DFT results

crystal	symmetry	case	functional	V/N [Å³ per atom]
titanium indium nitride Ti6In2N	P-3m1	-	PET-OMat-S (machine-learned potential)	16.4
ordered Hf0.5Ti0.5ZrO	P1	under 6 GPa pressure	MACE-MPA-0 (machine-learned potential)	14.6